Simulation summary

Within r²SCAN+rVV10, CO adsorbed on the clean IrO<sub>2</sub>(110) surface (coverage 0.83 per nm², intact) (remark: this method missed its lab check; the thin slab distorts) is found to have an electronic adsorption energy ΔE<sub>ads</sub>, exothermic negative of -2.64 eV.
an isolated Zr adatom at the B-type step (triangular microfacet) on Al(111) was studied in GGA-PBEsol (remark: the same calculation in r2SCAN+rVV10 missed its lab check on barriers; the search for paths was incomplete; a lower site may have been missed; the adatom is metastable, as it's lower once it enters or rearranges the surface; a saddle lies slightly off the traced path), where its upper-terrace diffusion barrier (hopping) equals 0.250 eV, its migration barrier along the step bottom, by hopping equals 0.139 eV, its E<sub>a</sub> for step descent by hopping (initial state at the upper step edge) equals 0.989 eV, its saddle-point energy for hopping down the step relative to the terrace-diffusion saddle point equals 0.986 eV, its exchange barrier for interlayer transport down the step, measured from the upper-edge site equals 0.002 eV and its Ehrlich–Schwoebel barrier for exchange (step-descent saddle energy minus terrace saddle energy) equals 0.000 eV.
Within ωB97M-V//r²SCAN+rVV10, the reaction O-Ni(acac)* + H2 → O-NiH* + Hacac (co-reactant's ligand exchange; following O-H* + Ni(acac)2 → O-Ni(acac)* + Hacac; the grafted Ni is bonded to one O and one OH of the surface) on α-cristobalite SiO2(101) with 4.9 single silanols per nm² (1.63 nm² cell) (remark: not checked against measurements) is found to have an adsorption energy before reaction (negative if bound) of -0.10 eV, a reaction energy from separated reactants to separated products of 2.05 eV, a reaction energy ΔE, separated reactants → separated products, at the most favorable site found of 1.94 eV, a reaction energy from separated reactants to adsorbed products, before desorption of 1.11 eV and a desorption energy of the gas-phase product of 0.94 eV.
Within PBEsol on HSE06 geometries, fluorine substituting for oxygen complexed with carbon substituting for aluminum in alpha-Al<sub>2</sub>O<sub>3</sub> (charge +1, spin 1/2, about C1 symmetry, nucleus: O with 1 C at 1.39 Å and 3 Al at 1.97 to 2.16 Å, 1.39 Å from the atom with the most spin) is found to have a Fermi contact hyperfine coupling a<sub>iso</sub> of ¹⁷O of -11.3 MHz, a ¹⁷O dipolar hyperfine coupling T (A∥ = a<sub>iso</sub> + 2T) of -13.8 MHz, a ¹⁷O quadrupole coupling constant of -8.57 MHz and a Voronoi spin population of the atom of 0.076 electrons.
Within r²SCAN on r²SCAN+rVV10 geometries, a C atom (in C2H6Al; bonded to 3 H and Al; one of 2 alike) of the adsorbed product of the step AlMe3 → AlMe2* + Me* on clean (0001) surface of cobalt (coverage 1.19 per nm²) (remark: the product may have lower forms) is found to have a Bader charge on C in the ground state of -0.69 e, a Bader charge on C in the core-hole state, including the charge of the hole of -1.34 e, a change in adsorbate Bader electron population from the ground state to the core-hole state (overestimates electron transfer) of 0.61 and a range of initial-state C 1s core-level shifts among like atoms (max − min) of 0.13 eV.
Within r²SCAN+rVV10, the etch step (*Ge)2GeF2 + HCl(g) → (*Ge)GeClF2 + *GeH (HCl breaking the Ge-Ge back bond; once the site has reacted with 1 F2) on F/Ge(100)-(2×1) with F-Ge-Ge-F dimers (1.28 nm² cell) is found to have a dipole change Δμ per cell along the outward surface normal (TS minus starting surface) of 0.23 e Å, a transition-state Hirshfeld charge of the reacting chlorine atom of 0.11 e, a transition-state Hirshfeld charge of the reacting hydrogen atom of 0.04 e and a Δμ<sub>z</sub> per cell (surface with adsorbed products − initial surface, z pointing out of the surface) of 0.13 e Å.
Within r²SCAN, a Ga atom (bonded to 5 O; 3.92 Å from the defect) at an O vacancy holding one H (charge -1; as H on metal; the missing O was bonded to 3 In and 1 Zn; nearest metals In at 1.7 Å, Zn at 1.7 Å, In at 2.1 Å, In at 2.5 Å and Ga at 3.6 Å) in amorphous InGaZnO<sub>4</sub> (remark: such values missed their lab check; a learned potential made the glass; it may ionize in a larger cell; metals trap two of the electrons, and in HSE06 such forms are almost never as stable as charge +1) is found to have a C_Q (e²qQ/h) of ⁷¹Ga of -13.3 MHz and an EFG asymmetry parameter η of 0.82.
Zinc substituting for tin complexed with nitrogen substituting for oxygen in cassiterite (O<sub>2</sub>Sn) (charge +2, spin 1/2, about C1 symmetry, nucleus: O with 1 N at 1.36 Å and 2 Sn at 2.21 to 2.26 Å, 1.36 Å from the atom with the most spin) was studied in r²SCAN on HSE06 geometries (remark: in a test radical the isotropic part was over 25% off the all-electron value), where its Fermi contact hyperfine coupling a<sub>iso</sub> of ¹⁷O equals -14.7 MHz and its ¹⁷O dipolar hyperfine coupling T (A∥ = a<sub>iso</sub> + 2T) equals -14.9 MHz.
Within PW6B95-D3(BJ)//ωB97X-D3(BJ), the gas-phase silylation Sc(Me-amd)Cp2 + Si2H6 → Sc(SiH3)Cp2 + SiH3N(C(CH3)(NCH3))(CH3) (Me-amd: N,N'-dimethylacetamidinate) (remark: not checked against measurements; the saddle lies below the separated products; part of the path wasn't followed, so the barrier may be higher) is found to have an enthalpy of the singlet transition state relative to the separated reactants at 298 K of 61.9 kJ mol⁻¹.
Within harmonic transition-state theory on RPBE//rev-vdW-DF2, the reaction Si3H8* → SiH3SiH2* + SiH3* on Si-terminated tetragonal MoSi2(112) precovered with 8.1 Cl per nm² (1.24 nm² cell) (remark: the surface itself rearranges; the layer rearranges into a higher form than its reference, and a lower one may exist; the layer has a lower arrangement that the search missed; may include a further rebuilding of the surface; DFT didn't follow the whole path) is found to have a log10 of the reverse reaction rate per site in s⁻¹ at unit coverages and 300 °C of -5.4.
HCOO adsorbed on Ru(10-15) precovered with 1.8 PhEt per nm² (1.69 nm² cell, PhEt: ethylbenzene) was studied in rev-vdW-DF2 (remark: this method missed its lab check on clean surfaces), where its ΔE<sub>form</sub> with H<sub>2</sub>O, CH<sub>4</sub> and H<sub>2</sub> gases as the energy reference equals -0.25 eV.
the reaction 2 Ni(iPr-amd)2(g) + 5 Al(CH3)3(g) → Ni2Al3(s) + 2 Al(iPr-amd)(CH3)2(g) + 2 CH3CHCH2(g) + 2 CH3CCH(g) + 2 CH3CN(g) + 2 CH2NH(g) + 4 C2H2(g) + 23/2 H2(g) + CH4(g) (iPr-amd: N,N'-diisopropylacetamidinate) was studied in r²SCAN+rVV10//rev-vdW-DF2 (remark: this method missed its lab check, putting depositions too far uphill), where its electronic energy of reaction equals 17.20 eV, its ΔG<sub>rxn</sub> (200 °C, each gas at 1 bar) equals 2.09 eV, its ΔG<sub>rxn</sub> (300 °C, each gas at 1 bar) equals -0.47 eV and its ΔG<sub>rxn</sub> (400 °C, each gas at 1 bar) equals -3.04 eV.
Within BEEF-vdW on rev-vdW-DF2 geometries, an ordered monolayer of the thiol C8H18S (R-SH → RS* + H*, R = octyl, H* on a surface anion) on pristine RuO<sub>2</sub>(110) (remark: not checked against measurements; r2SCAN+rVV10's magnetism here may be an artefact; a small difference, which magnifies errors; at one density or more, a packing that reacted further is lower, so the layer may not last; at one density or more, without spin, though the layer may be magnetic) is found to have a differential reaction energy per molecule from 3.40 to 5.10 molecules/nm² (negative = favorable) of -1.6 eV.
Within optB88-vdW//rev-vdW-DF2, the reaction Al(acac)Cl* → AlCl* + acac* on Al/Cu-terminated θ-CuAl2(101) (acac: acetylacetonate) (remark: this method puts whole depositions too far uphill) is found to have a ΔE<sub>r</sub> (each adsorbed species calculated separately) of 0.88 eV.
Within rev-vdW-DF2, CH2C(CH2)NH2 adsorbed on Si-terminated NiSi2(111) precovered with 15.6 Si per nm² (1.15 nm² cell) (remark: the surface itself rearranges; the layer rearranges into a lower form than its reference) is found to have a Bader charge on the adsorbate (net) of -0.65 e, an adsorption-induced work function change of -1.34 eV and an ω<sub>max</sub> of the adsorbate (harmonic) of 3400 cm^-1.
the aqueous oxidation of the Si-Si bond of Si(OH)-Si at a corner of a ten-atom cage cut from silicon and capped with H, as on a (111) face (a cluster model of silicon) by H2O2 with F⁻ (3 further explicit waters, etchant at 1 mol/L, its parts already together, multistep oxidation) was studied in ωB97M-V/C-PCM//B3LYP-D4 (remark: this method missed its lab check; the change with temperature is unreliable), where its decadic logarithm of the Eyring–Polanyi rate per bond in s⁻¹ at 80 °C with the pre-formed etchant complex at 1 mol dm⁻³ equals 1.5.
Within TASK, C substituting for Si near the interface of nitrided SiO<sub>2</sub> with 4H-SiC(11-20) (2.3 Å into the 4H-SiC from interface 1) (remark: one site in one model; shallow levels aren't counted) is found to have a q(E<sub>F</sub> = E<sub>VBM</sub>), 4H-SiC of 0.00 e and a thermodynamically stable charge state with the Fermi level at the 4H-SiC CBM of -1 e.
An O atom (bonded to 3 In and 1 Zn; 3.16 Å from the defect) at an O vacancy holding two H (charge 0; as two H on metals; the missing O was bonded to 4 In; nearest metals In at 2.1 Å, In at 2.2 Å, In at 2.5 Å, In at 2.5 Å and Ga at 3.6 Å) in a-In–Ga–Zn–O with cation ratio In:Ga:Zn = 3:1:2 was studied in HSE06 on r²SCAN geometries (remark: such values missed their lab check; a learned potential made the glass), where its ¹⁷O quadrupolar coupling constant C_Q equals -2.45 MHz.
Within GGA-PBEsol, the band of the rock of CH3 bonded to N (the highest in wavenumber of 3 such; one mode per cell) at the reacting site before the step SiMe3* → SiMe2* + Me* (earlier: SiMe3(NMe2) dissociates at its bond to NMe2) on bare Ir(111) (1.0 nm² cell) (remark: not checked against measurements) is found to have an integrated IR absorption intensity per cell, polarised along the surface normal of 0.7 km/mol.
Germanium substituting for gallium complexed with calcium substituting for gallium in monoclinic Ga<sub>2</sub>O<sub>3</sub> (charge +1, spin 1/2, on the Ga site with 4 O at a mean 1.84 Å and the Ga site with 6 O at a mean 2.00 Å, about C1 symmetry, nucleus: Ga with 6 O at 1.93 to 2.07 Å, 2.07 Å from the atom with the most spin) was studied in PBEsol on HSE06 geometries, where its C<sub>Q</sub>(⁶⁹Ga) equals 10.2 MHz and its Voronoi spin population of the atom equals -0.004 electrons.
interstitial O near the interface of monoclinic HfO2(001) on amorphous SiO2 (5.5 Å into the amorphous SiO2 from interface 1, bonded to 1 O at charge +2, bonded to 2 Si at charge -2) was studied in HSE06 (remark: one site in one model; includes a wider rearrangement of the stack; the defect moves or rebonds away from this site; not converged with the cell's size; its depth differs with its charge; this method missed its lab check), where its trap level E<sub>t</sub>(+2/-2) above E<sub>V</sub> of monoclinic HfO<sub>2</sub> equals 2.06 eV, its (+2/-2) charge transition level below the CBM of monoclinic HfO<sub>2</sub> equals 3.62 eV, its thermodynamic transition level ε(+2/-2) relative to the valence band maximum of amorphous SiO<sub>2</sub> equals 2.61 eV and its trap level (+2/-2) below E<sub>C</sub> of a-SiO<sub>2</sub> equals 4.86 eV.
Within HSE06, technetium substituting for germanium in rutile GeO<sub>2</sub> in P4<sub>2</sub>/mnm, #136 (in its lowest form at each charge) (remark: not checked against measurements) is found to have a relaxation volume of the defect with charge 0 of 5.6 Å^3.
Within transition-state theory with Eckart tunneling on PW6B95-D3(BJ)//ωB97X-D3(BJ), the gas-phase oxidative addition Rh(hfac)(CO) + N2H4 → Rh(hfac)(NH2)2(CO) (hfac: hexafluoroacetylacetonate) (remark: the same calculation in ωB97M-V missed its lab check on rates; spin-contaminated; may be far slower at low pressure; the pair may be trapped as a complex) is found to have a log10 of the high-pressure-limit rate constant (cm³ molecule⁻¹ s⁻¹) at 100 °C of -18.5, a log10 of the high-pressure-limit rate constant (cm³ molecule⁻¹ s⁻¹) at 200 °C of -17.7, a log10 of the high-pressure-limit rate constant (cm³ molecule⁻¹ s⁻¹) at 300 °C of -17.1 and a log10 of the high-pressure-limit rate constant (cm³ molecule⁻¹ s⁻¹) at 400 °C of -16.7.
Within RPBE//r²SCAN+rVV10, the etch step (*Br)(*P)GaBr2 → the surface without it + GaBr3(g) (GaBr3 leaving; once the site has reacted with 3 Br2) on clean GaP(110) surface (1.25 nm² cell) (remark: not checked against measurements) is found to have a ΔE to the separated products of -0.34 eV.